compound, space group, theory, result
Mo10Si6C, #162, r²SCAN, formation energy from the elements -0.34 eV atom⁻¹
TaWRh4Ni2, Amm2, GGA-PBEsol, DOS near E_F (about ±0.4 eV) 0.635 states/eV per atom